Computed values

Calculations on fcc Au(111) on a trigonal CaCd<sub>2</sub>P<sub>2</sub>(10-11) substrate, fit 3 with r2SCAN+rVV10 yield a minimum atom–atom distance between film and substrate of 2.58 Å and an interface dipole potential step ΔV of 1.61 eV.
With r2SCAN+rVV10, we obtain for trigonal Ho<sub>2</sub>O<sub>2</sub>Se(0001) on a hexagonal MoSe<sub>2</sub>(0001) substrate an ideal work of separation of 0.379 J m⁻², a minimum atom–atom distance between film and substrate of 3.07 Å and an interface dipole potential step ΔV of 0.0615 eV.
Calculations on cubic Ba<sub>2</sub>MgWO<sub>6</sub>(110) covered by hexagonal Ti<sub>2</sub>InN(0001) with r2SCAN+rVV10 with HSE06 band edges (remark: this method failed a lab check: a barrier's change between two metals on one substrate) yield an electron Schottky barrier of 0.148 eV and a hole Schottky barrier of 4.14 eV.
With r2SCAN+rVV10, we obtain for Pnma MoO3(100) on Cmcm NaAlF4(010) an ideal work of separation of 0.214 J m⁻², a minimum atom–atom distance between film and substrate of 2.47 Å and an interface dipole potential step ΔV of -0.0575 eV.
With HSE06+SOC, we obtain for Si<sub>1−x</sub>Ge<sub>x</sub> (x = 0.40625)/Si<sub>1−x</sub>Ge<sub>x</sub> (x = 0.71875), coherently strained to (001)-oriented Ge a conduction band step from Si<sub>0.59375</sub>Ge<sub>0.40625</sub> to Si<sub>0.28125</sub>Ge<sub>0.71875</sub> of 0.319 eV, a valence band step from Si<sub>0.28125</sub>Ge<sub>0.71875</sub> to Si<sub>0.59375</sub>Ge<sub>0.40625</sub> of -0.159 eV, a calculated band gap of Si<sub>0.59375</sub>Ge<sub>0.40625</sub> of 0.614 eV and a calculated band gap of Si<sub>0.28125</sub>Ge<sub>0.71875</sub> of 0.774 eV.
With DFT-HSE06, we obtain for SiTe (silicon monotelluride) (Cmc2<sub>1</sub>) a calculated lowest direct bandgap of 1.08 eV and a calculated band gap with SOC of 0.92 eV. Experiment gives SiTe (amorphous) an optical gap of 1.24 eV (mobility edge to mobility edge transition, pump-probe reflectivity).
With r2SCAN+rVV10 with HSE06 band edges, we obtain for the trigonal Te(10-10)/tetragonal CuInSe<sub>2</sub>(101) heterointerface a valence band step from CuInSe<sub>2</sub> to Te of 0.541 eV and a conduction band step from CuInSe<sub>2</sub> to Te of 0.212 eV.
Calculations on cubic CoGa(110) on a cubic GeTe(100) substrate with r2SCAN+rVV10 (remark: this method failed a lab check: work of separation) yield an ideal work of separation of 1.46 J m⁻².
With r2SCAN+rVV10, we obtain for fcc Al(100) on an orthorhombic InVO<sub>4</sub>(011) substrate a minimum atom–atom distance between film and substrate of 1.77 Å and an interface dipole potential step ΔV of -0.790 eV.
Calculations on orthorhombic W<sub>2</sub>C(101) on a rhombohedral RbDyO<sub>2</sub>(0001) substrate with r2SCAN+rVV10 yield a minimum atom–atom distance between film and substrate of 3.52 Å and an interface dipole potential step ΔV of 3.04 eV.
With r2SCAN+rVV10 with HSE06 band edges, we obtain for LaPO<sub>4</sub>(001) (monazite structure) covered by Ir(111) an electron Schottky barrier of 3.80 eV.
With r2SCAN+rVV10 with HSE06 band edges, we obtain for Fm-3m NaF(100) on I4/mmm SnF4(001) a valence band step from SnF<sub>4</sub> to NaF of 3.99 eV and a conduction band step from SnF<sub>4</sub> to NaF of 7.29 eV.
Calculations on a WTeSe/InSe heterobilayer with r2SCAN+rVV10 with HSE06 band edges (remark: this method failed a lab check: barrier for holes) yield a valence band step from WTeSe to InSe of -1.02 eV.
Calculations on the monoclinic Gd<sub>3</sub>BiO<sub>3</sub>(100)/cubic Si(100) heterointerface with r2SCAN+rVV10 with HSE06 band edges (remark: 4f levels left out) yield a valence band step from Si to Gd<sub>3</sub>BiO<sub>3</sub> of 0.910 eV and a conduction band step from Si to Gd<sub>3</sub>BiO<sub>3</sub> of 0.415 eV.
With r2SCAN+rVV10 with HSE06 band edges, we obtain for Pbam Ca2SnO4(010) on P63/mmc WSe2(0001) a valence band step from WSe<sub>2</sub> to Ca<sub>2</sub>SnO<sub>4</sub> of -1.29 eV and a conduction band step from WSe<sub>2</sub> to Ca<sub>2</sub>SnO<sub>4</sub> of 1.77 eV.
Calculations on hexagonal Hf(10-10) on an orthorhombic AlGaN<sub>2</sub>(010) [wurtzite (10-10)] substrate, fit 3 with r2SCAN+rVV10 yield a minimum atom–atom distance between film and substrate of 2.12 Å and an interface dipole potential step ΔV of 0.119 eV.
Calculations on cubic GaSb(100) on a rock-salt LiF(100) substrate with r2SCAN+rVV10 yield an ideal work of separation of 0.233 J m⁻², a minimum atom–atom distance between film and substrate of 2.33 Å and an interface dipole potential step ΔV of 1.32 eV.
Calculations on the cubic Rb<sub>2</sub>S(110)/orthorhombic CsPbBr<sub>3</sub>(010) heterointerface with r2SCAN+rVV10 with HSE06 band edges yield a valence band step from CsPbBr<sub>3</sub> to Rb<sub>2</sub>S of -0.186 eV and a conduction band step from CsPbBr<sub>3</sub> to Rb<sub>2</sub>S of 1.11 eV.
With r2SCAN+rVV10, we obtain for Pm-3n Cr3Si(110) on Fm-3m Cu(100), fit 3 an ideal work of separation of 4.18 J m⁻², a minimum atom–atom distance between film and substrate of 2.34 Å and a junction contact potential of -0.463 eV.
Calculations on monoclinic HfO<sub>2</sub>(10-1) on a trigonal CaSb<sub>2</sub>O<sub>6</sub>(10-11) substrate with r2SCAN+rVV10 yield an ideal work of separation of 1.78 J m⁻², a minimum atom–atom distance between film and substrate of 1.93 Å and an interface dipole potential step ΔV of 0.346 eV.
With r2SCAN+rVV10 with HSE06 band edges, we obtain for the monoclinic InTaO<sub>4</sub>(010)/orthorhombic Ca<sub>3</sub>VN<sub>3</sub>(100) heterointerface a valence band step from Ca<sub>3</sub>VN<sub>3</sub> to InTaO<sub>4</sub> of -2.86 eV and a conduction band step from Ca<sub>3</sub>VN<sub>3</sub> to InTaO<sub>4</sub> of 0.594 eV.
Calculations on cubic ZrN(100) on a tetragonal CaO<sub>2</sub>(001) substrate with r2SCAN+rVV10 yield a minimum atom–atom distance between film and substrate of 1.96 Å and an interface dipole potential step ΔV of -3.56 eV.
Calculations on In<sub>x</sub>Ga<sub>1−x</sub>As (x = 0.3125)/AlAs<sub>1−x</sub>Sb<sub>x</sub> (x = 0.25), coherently strained to (001)-oriented In<sub>0.3125</sub>Ga<sub>0.6875</sub>As with HSE06+SOC yield a conduction band step from In<sub>0.3125</sub>Ga<sub>0.6875</sub>As to AlAs<sub>0.75</sub>Sb<sub>0.25</sub> of 0.617 eV, a valence band step from AlAs<sub>0.75</sub>Sb<sub>0.25</sub> to In<sub>0.3125</sub>Ga<sub>0.6875</sub>As of 0.210 eV, a calculated band gap of In<sub>0.3125</sub>Ga<sub>0.6875</sub>As of 0.793 eV and a calculated band gap of AlAs<sub>0.75</sub>Sb<sub>0.25</sub> of 1.62 eV.
Calculations on the tetragonal HfO<sub>2</sub>(001)/tetragonal AlGaAs<sub>2</sub>(001) [zincblende (100)] heterointerface with r2SCAN+rVV10 with HSE06 band edges yield a valence band step from AlGaAs<sub>2</sub> to HfO<sub>2</sub> of -4.37 eV and a conduction band step from AlGaAs<sub>2</sub> to HfO<sub>2</sub> of 0.181 eV.